Computed values

Formula & System & Functional & Remark & Result \\
\hline
the reaction Ta(CH3C(CH2)CH3)I4* → TaI4* + CH3C(CH2)CH3* on Al-terminated Al3Ta(110) & - & rev-vdW-DF2 & close to its periodic image, so may depend on the cell's size & TS Ta···C distance (bond cleavage) 3.38 angstrom; magnitude of the imaginary vibrational wavenumber at the saddle point, slab kept rigid 22 cm-1; net QTAIM charge on the adsorbate in the transition state -2.66 e; E$_{ZPE}$(TS) − E$_{ZPE}$(IS) 0.01 eV \\
substitutional Mg on the Mo site in freestanding 2H-MoTe$_{2}$ monolayer & - & r²SCAN+rVV10 & such values missed their lab check & (−/2−) double acceptor level above the valence band 1.37 eV; (−/2−) double acceptor level below the conduction band -0.19 eV; CTL (-1/-2) w.r.t. vacuum -3.71 eV \\
N + O system (two neutral atoms in free space) & lowest electronic state found, relative to the separated-atom limit & scalar-relativistic MP2 & not checked against measurements & interatomic potential energy U(r) at r = 0.6 Å 68.30 eV; interatomic potential energy U(r) at r = 0.7 Å 29.07 eV; interatomic potential energy U(r) at r = 0.8 Å 9.629 eV; interatomic potential energy U(r) at r = 0.9 Å -0.473 eV; interatomic potential energy U(r) at r = 1 Å -5.008 eV \\
the reaction CH3OH* → CH2OH* + H* on Si-terminated IrSi(011) (axes b < a < c) & - & r²SCAN+rVV10//rev-vdW-DF2 & not checked against measurements & reaction energy for separately adsorbed reactants and products 0.08 eV \\
wurtzite Al$_{0.67}$Sc$_{0.33}$N(0001) capacitor with short-circuited Pt(111) electrodes & 8 cation planes thick, ordered alloy with zigzag chains of the rarer cation, fcc Pt strained to fit the film, abrupt single-domain model, with 1/3 H added for each outermost cation at its top interface, at the bottom electrode & LDA on r²SCAN+rVV10 geometries & the same calculation in r2SCAN+rVV10 missed its lab check; includes any change in the interface's bonding & ΔΦ$_{B}$ for electrons (P away from electrode − P toward electrode) -0.27 eV \\
non-crystalline InGaZnO$_{4}$ formed by cooling at 270 kelvin per picosecond & O atom (bonded to 3 In and 1 Zn; 3.52 Å from the defect) at interstitial H (charge +1; as a hydroxyl; nearest metals Zn at 2.2 Å, Ga at 2.4 Å, Zn at 2.6 Å, Zn at 2.7 Å and In at 2.7 Å) & LAK on r²SCAN geometries & such values missed their lab check; a learned potential made the glass & C_Q (e²qQ/h) of ¹⁷O -1.74 MHz \\
the reaction Mo((CH3)3CN)* → Mo* + (CH3)3CN* on Mo/N-terminated β-Mo2N(001) & - & harmonic transition-state theory on rev-vdW-DF2 & this method missed its lab check on barriers; the barrier may be too low, as DFT didn't follow the whole path & log10 of the site-normalized backward rate constant in s⁻¹ at unit coverages, 300 °C 6.6 \\
gaseous TiCl(OH) & name: chloro(hydroxo)titanium & ωB97X-D3(BJ) & - & q$_{Hirshfeld}$(Ti) 0.51 e; q$_{Hirshfeld}$(Cl) -0.29 e; net Hirshfeld charge of the hydroxide ligand -0.22 e; Hirshfeld spin density on Ti 1.97; Hirshfeld spin density on Cl 0.02; unpaired spin population on the hydroxyl ligand from Hirshfeld analysis 0.02 \\
β-Si$_{3}$N$_{4}$ & H interstitial defect, spin state with total moment 0 μB for defect charge +1 and 1 μB for defect charge 0, metastable form of the defect at charge 0 & DD-r²SCAN & one charge is never the lowest (negative U); from an extrapolated curve; such barriers missed their lab check, and real ones can be far lower & classical thermal barrier for electron capture from the 1D configuration-coordinate model, starting charge state +1 0.00 eV; Marcus barrier for conduction-band electron capture by the +1 charge state 0.04 eV \\
gaseous WF(OH) & name: fluoro(hydroxo)tungsten & PBE0-D3(BJ)//ωB97X-D3(BJ) & not checked against measurements & anion VDE 1.30 eV \\
hexagonal La$_{2}$O$_{3}$ & Ta interstitial defect, chemical potentials referenced to the elemental phases & r²SCAN with HSE06 band edges & a lower state may be missing; an unsure finite-size correction; not checked against measurements & formation energy with the Fermi level at midgap 0.73 eV; lowest-formation-energy charge state at midgap 5 e \\
SiF on the Si-terminated (111) surface of CoSi$_{2}$ & - & optB88-vdW//rev-vdW-DF2 & the same calculation in rev-vdW-DF2 missed its lab check & ΔE$_{form}$ with HF, SiH$_{4}$ and H$_{2}$ gases as the energy reference -1.56 eV \\
gas-phase reaction GeMe3(NEtMe) → GeMe3 + NEtMe & - & PBE0-D3(BJ) & not checked against measurements & bond dissociation enthalpy (BDE) at 298 K 297.3 kJ mol⁻¹; entropy of reaction at 298 K and 1 bar 192 J/(mol K) \\
reactant complex of the gas-phase abstraction Ir(acac)(CO)2 + OH → Ir(CH3C(O)CHC(CH2)O)(CO)2 + H2O & doublet; acac: acetylacetonate & ωB97X-D3(BJ) & - & entropy relative to the separated reactants at 298 K and 1 bar -131.5 J/(mol K); bond length d_Ir–O of the additional bond between the two reacting species 2.10 angstrom; MBO of the extra Ir–O bond between the two reactants 0.71; q$_{Hirshfeld}$ (first reactant fragment) 0.28 e; integrated spin density on the atoms of reactant 1 0.73 \\
the aqueous conversion of [TeCl5]⁻ (square pyramidal, singlet) to [TeCl5(H2O)]⁻ (octahedral, singlet) & balanced by liquid water & ωB97M-V/SMD//B3LYP-D4 with 12 explicit outer waters and a learned potential's vibrations & not checked against measurements; unsure by about 10 kJ/mol & standard Gibbs energy change at 25 °C 10.0 kJ mol⁻¹ \\
organosilicate glass (SiCOH) with one methyl group to each Si (modelled as Si22C22O33H66) & reaction Si-CH3 + HCl → Si-Cl + CH4 of one molecule with one Si-CH3 bond, at one 1.84 Å bond picked for a low transition state, with the attacked Si bonded to 3 O and 1 C, and the leaving C to 3 H and 1 Si at angles of 111°, 111° and 112° to the bond & rev-vdW-DF2 on r²SCAN+rVV10 geometries & barely checked against measurements; the glass is a bond-switching model; probably about 0.2 eV too low, to judge by coupled cluster on molecules & E(TS) − E(free molecule) − E(empty glass) 1.17 eV; ΔE‡ relative to the molecule's lowest minimum beside the bond 1.67 eV \\
a-In–Ga–Zn–O with cation ratio In:Ga:Zn = 4:1:1 & O atom (bonded to 4 In; 3.07 Å from the defect) at an O vacancy holding one H (charge -1; as H on metal; the missing O was bonded to 1 In and 2 Ga; nearest metals Zn at 1.7 Å, In at 1.8 Å, In at 2.3 Å, In at 2.4 Å and Ga at 3.5 Å) & HSE06 on r²SCAN geometries & such values missed their lab check; a learned potential made the glass; metals trap two of the electrons, and in HSE06 such forms are almost never as stable as charge +1 & C_Q (e²qQ/h) of ¹⁷O -2.03 MHz \\
a-In–Ga–Zn–O with cation ratio In:Ga:Zn = 1:1:2 & In atom (neighbours O at 2.03, 2.14, 2.18, 2.23, 2.26 and 2.55 Å; nearest metal Ga at 2.86 Å; 4.3 Å from the defect) at an O vacancy (charge +1; the missing O was bonded to 2 Ga and 1 Zn; nearest metals Ga at 1.5 Å, Ga at 1.8 Å, Zn at 2.0 Å, In at 3.2 Å and Zn at 3.2 Å) & HSE06 on r²SCAN geometries & a learned potential made the glass; the structure isn't a minimum in HSE06; this form is never the stable one in HSE06 & l = 0 component of the spin population in the atom's PAW augmentation sphere 0.002 electrons; l = 1 projected spin population in the atom's PAW augmentation sphere 0.000 electrons; l = 2 spin population in the atom's PAW augmentation sphere 0.001 electrons \\
an isolated pair of neutral Ge and Y atoms & lowest electronic state found, the interaction energy over the bare nuclei's repulsion & scalar-relativistic r²SCAN & not checked against measurements & screening function φ(0.3 Å) 0.134; screening function φ(0.35 Å) 0.105; screening function φ(0.4 Å) 0.0835; screening function φ(0.45 Å) 0.0670; screening function φ(0.5 Å) 0.0549; screening function φ(0.6 Å) 0.0363 \\
δ-phase ZnCl$_{2}$(100) & reaction Zn* + Cl* + CH4(g) → Zn(CH3)* + HCl(g) at a top Zn atom (originally bonded to 4 Cl), surface area of 1.82 nm² per cell & HSE06-D3(BJ)//r²SCAN+rVV10 & not checked against measurements; a state may be metastable & reaction energy of the ligand's uptake 2.21 eV \\
clean ruthenium (0001) surface & reaction Hf(NEtMe)4 → Hf(NEtMe)3* + NEtMe* (Hf(NEtMe)4 = tetrakis(ethylmethylamido)hafnium) at a full inhibitor layer of ethanol (bound by EtOH → C2H5O* + ½ H2; 5.7 per nm²), lateral cell area 1.57 nm², under 10 Pa of gas & transition-state theory on optB88-vdW//r²SCAN+rVV10 & not checked against measurements; an unconfirmed saddle; the inhibitors move aside, over an unknown barrier; with estimated vibrations & log10(k/s⁻¹) from the adsorbed state at 250 °C -12.3 \\
surface reaction WOBr_ads → WO_ads + Br_ads on single-crystal W(110) & - & rev-vdW-DF2 & this method puts whole depositions too far uphill & reaction energy for separately adsorbed reactants and products 0.47 eV \\
interstitial B at the (114)[1$\bar{1}$0] symmetric tilt grain boundary in C11b MoSi$_{2}$ & interstitial site of lowest energy, 1 impurity atom per 0.81 nm² & DFT (r2SCAN) & not checked against measurements & energy change on segregation from an interstitial site in bulk MoSi$_{2}$ (negative if energetically favourable) -1.75 eV \\
aqueous cleavage of the As-O bond of As(OH)2-OAs(OH)2 (a cluster model of the native oxide of a III-V compound of As) by HF with H3O⁺ & 1 M pre-complexed etchant, +3 explicit H2O, direct reaction, no adduct formed & LC-ωPBE-D3(BJ)/SMD//B3LYP-D4 & this method missed its lab check & overall free-energy barrier ΔG‡ (25 °C, largest climb from the reactants or any earlier minimum) 58.1 kJ mol⁻¹; per-bond log10 TST rate (rate in s⁻¹) for 1 M preassociated etchant at T = 25 °C 2.6 \\